First-principles data

PBEsol gives random vacancies on the W sublattice of Al5W (P6_322) (6.2 defects per 100 lattice sites, i.e. 38% of the W sublattice) a density of states at the Fermi level of 0.35 states/(eV atom).
PBEsol ΔSCF on r2SCAN+rVV10 geometries gives a B atom (in B2H5; bonded to 3 H and B, and to 2 Ni and Al of the surface) of reacted B2H6 (split into B2H5 (on Al and Ni) and H (on Ni)) on clean NiAl(110) (adsorption density 1.08 nm⁻²) (remark: its lab check passed, but had no case like this; other products may be lower) a core-level B 1s binding energy (from the Fermi level, calibrated to one measured line) of 189.42 eV.
LC-ωPBE-D3(BJ)/SMD//B3LYP-D4 gives the hydrolysis of the B–F bond in [B(OH)F2–F]⁻ by H2O in aqueous solution (3 further explicit waters, in pure water, dissociative path) (remark: this method missed its lab check) a Gibbs energy of the reactant complex relative to the separated reactants (25 °C) of 19.3 kJ/mol, a Gibbs energy of the intermediate relative to the separated reactants (with the bond broken and nothing in its place, 25 °C) of 88.4 kJ/mol and a Gibbs energy of the product complex relative to the separated reactants (25 °C) of 37.3 kJ/mol.
r2SCAN predicts that an O atom (neighbours Ga at 2.00 Å (which has 5 O), In at 2.08 Å (6 O), Ga at 2.14 Å (6 O), In at 2.19 Å (6 O)) in a-In-Ga-O (cation ratio In:Ga = 2:1) (quenched structure 2, no defects) (remark: not checked against measurements; a learned potential made the glass) has an initial-state O 1s binding-energy shift (relative to its element's mean in the defect-free film) of 0.37 eV.
r2SCAN predicts that a Zn atom (bonded to 5 O; 3.65 Å from the defect) at an O vacancy (charge +2; the missing O was bonded to 4 In; nearest metals In at 2.3 Å, In at 2.3 Å, In at 2.6 Å, In at 2.6 Å and In at 3.3 Å) in amorphous In-Ga-Zn-O (In:Ga:Zn = 4:2:3) (remark: such values missed their lab check; a learned potential made the glass) has a quadrupole coupling C_Q of ⁶⁷Zn of 9.5 MHz and a field-gradient asymmetry η of 0.51.
r2SCAN gives an O atom (bonded to 1 In, 2 Ga and 1 Zn; 2.68 Å from the defect) at an O vacancy holding two H (charge 0; as two H on metals; the missing O was bonded to 2 Ga and 1 Zn; nearest metals Ga at 1.9 Å, Zn at 2.1 Å, Ga at 2.5 Å, Ga at 3.1 Å and Zn at 3.4 Å) in a-InGaZnO4 (remark: such values missed their lab check; a learned potential made the glass) a quadrupole coupling C_Q of ¹⁷O of 3.05 MHz and a field-gradient asymmetry η of 0.67.
r2SCAN+rVV10 gives the reaction O-H* + HfCp2Cl2 → O-Hf(C5H5)2Cl* + HCl (HfCp2Cl2 = dichlorobis(cyclopentadienyl)hafnium) on amorphous Ta2O5 with 4.7 OH per nm² (1.27 nm² cell) (remark: one patch of a glass that a learned potential made; the slab has a lower form) a Bader charge of the reacting O atom at the transition state of -1.29 e, a Bader charge of the reacting H atom at the transition state of 0.60 e, a Bader charge of the reacting Hf atom at the transition state of 2.31 e and a Bader charge of the reacting Cl atom at the transition state of -0.71 e.
transition-state theory on rev-vdW-DF2//r2SCAN+rVV10 gives bis(ethylcyclopentadienyl)ruthenium adsorbed on a full inhibitor layer of CF3COOH (bound by CF3COOH → C2O2F3* + ½ H2; 5.6 per nm²) on clean TiN(100) (simulation cell cross-section 1.78 nm²) (remark: not checked against measurements; with estimated vibrations) a Arrhenius activation energy of molecular desorption (250 °C) of 0.58 eV, a log10 of the rate constant of molecular desorption in s⁻¹ (150 °C) of 11.3 and a log10 of the rate constant of molecular desorption in s⁻¹ (250 °C) of 12.6.
rev-vdW-DF2//r2SCAN+rVV10 predicts that the reaction 1/2 I2(g) → I(surface) on I-adsorbed Cu(100) (θ = 11.8 I/nm², initially adsorbate-free surface) (1.01 nm^2 surface supercell) (remark: r2SCAN+rVV10 missed its lab check; a rebuilt layer, which a real surface needn't reach) has a mean reaction energy (from zero up to this coverage) of -1.07 eV and a mean reaction energy (from 7.9 per nm² up to this coverage) of -0.32 eV.
PBEsol gives interstitial Na (Na_i) in bixbyite indium oxide (at the energy minimum of the migration path) (remark: a rival form or path lies close; not checked against measurements) a relaxation volume (charge +1, Fermi level at the valence band top) of 8.5 Å³ and a relaxation volume (charge +1, Fermi level at the conduction band bottom) of 13.8 Å³.
rev-vdW-DF2 gives an isolated Ir atom on F–Si(111) with one F bonded to every outermost Si atom (remark: the same calculation in r2SCAN+rVV10 missed its lab check on metal adatoms; it lies within the top layers, so is no ordinary adatom; an idealized termination) an adsorption energy from the free atom (negative if bound) of -5.971 eV.
PW6B95-D3(BJ)//ωB97X-D3(BJ) gives the vapor-phase conversion of AlF3 and SiH2Cl2 into AlClF2 and SiH2ClF by exchange of ligands (remark: not checked against measurements) a reaction enthalpy at 298 K of -21.0 kJ/mol.
HSE06 on r2SCAN geometries predicts that a Ga atom (neighbours O at 1.82, 1.87, 1.90 and 1.92 Å; nearest metal Ga at 2.80 Å; 2.12 Å from the defect) at an O vacancy (charge +2; the missing O was bonded to 3 Ga; nearest metals Ga at 1.7 Å, Ga at 2.1 Å, Ga at 2.2 Å, Ga at 2.4 Å and Ga at 3.2 Å) in a-In-Ga-O (cation ratio In:Ga = 1:5) (remark: such values missed their lab check; a learned potential made the glass) has a quadrupole coupling C_Q of ⁷¹Ga of 23.0 MHz and a field-gradient asymmetry η of 0.85.
ωB97M-V without VV10//ωB97X-D3(BJ) gives gaseous TiEtCl3 (name: trichloro(ethyl)titanium) (remark: not checked against measurements) a mean static electronic polarizability of 15.7 Å³.
PBEsol on r2SCAN geometries predicts that vacancy-mediated migration of Ge in tantalum carbide (Fm-3m) (substitutional on the C site, paired with a C vacancy, chemical potentials limited by the elemental phases or spontaneous vacancy formation, competing compounds neglected) (remark: the same calculation in r2SCAN missed its lab check; diffusion in real samples may be far faster) has an activation energy of diffusion with equilibrium vacancies (Ta-rich) of 3.66 eV and an activation energy of diffusion with equilibrium vacancies (C-rich) of 4.09 eV.
r2SCAN predicts that Ag substituting for Si at the (112)[1-10] symmetric tilt grain boundary in C11b MoSi2 (substituting on the most open Si site, one solute atom per 0.82 nm²) (remark: not checked against measurements) has a segregation energy from a substitutional site in bulk MoSi2 (negative if bound) of -0.79 eV.
r2SCAN predicts that Na/Ga co-substituted ZnO in the layered hexagonal phase, kept flat, with cation-site fractions of 25% and 25%, respectively (fully relaxed, single Zn24Na12Ga12O48 SQS) (remark: not checked against measurements) has an energy relative to the wurtzite phase of 54.5 meV per formula unit.
a collision-limit estimate on CCSD(T)//PBE0-D3(BJ) with Lindemann falloff gives the gas-phase reaction CO → C + O (remark: not checked against measurements) a log10 of an upper bound on the rate constant in s⁻¹ (300 °C, in 100 Pa of N2) of -89.2.
transition-state theory on ωB97M-V//PBE0-D3(BJ) with Lindemann falloff predicts that the gas-phase reaction Ta((CH3)3CN)(N(CH3)2)3 → Ta((CH3)3CN)(CH3NCH2)(N(CH3)2) + HN(CH3)2 (remark: this method missed its lab check on main-group rates; the saddle lies below the separated products) has a log10 of an upper bound on the rate constant in s⁻¹ (300 °C, in 100 Pa of N2) of -4.6.
HSE06 gives an O atom (bonded to 1 Si at 1.61 Å, 1 In at 2.02 Å and 1 Zn at 2.30 Å; 2.6 Å from the defect's centre; 0.5 Å into the amorphous SiO2 from the interface) at an O vacancy with added F (charge +1; 2.1 Å into the amorphous SiO2 from the interface) in a stack of amorphous SiO2 on amorphous InGaZnO4 (remark: one small model of the interface; includes a wider rearrangement of the stack; atoms move off their sites) an intrinsic-atomic-orbital (IAO) charge of O (ground state) of -0.95 e.
a collision-limit estimate on r2SCAN-D4//PBE0-D3(BJ) with Lindemann falloff predicts that the gas-phase reaction SiI4 → SiI3 + I (remark: not checked against measurements) has a log10 of an upper bound on the rate constant in s⁻¹ (300 °C, in 100 Pa of N2) of -7.5.
r2SCAN-D4/SMD//B3LYP-D4 with no outer waters predicts that the anation of [Fe(H2O)6]³⁺ by CHN4⁻ in aqueous medium to yield [Fe(CH2N4)(OH)(H2O)4]²⁺ and H2O (ligand, in any protonation state: tetrazolate) (remark: the same calculation in ωB97M-V/SMD missed its lab check; the method's mean absolute error on like measurements is 8.8 log units) has a log10 of the binding constant at 25 °C of 14.9.
RPBE//rev-vdW-DF2 predicts that the surface reaction RuO(Me-amd)(ads) → RuO(ads) + Me-amd(ads) on Ru(10-15) (Me-amd: N,N'-dimethylacetamidinate) (remark: this method puts whole depositions too far uphill) has a reaction energy (each species adsorbed separately) of -0.78 eV.
PBE0-D3(BJ)//ωB97X-D3(BJ) gives the gas-phase dissociative electron attachment e⁻ + AlO2 → AlO + O⁻ (remark: not checked against measurements) a thermochemical threshold energy at 0 K of 2.36 eV.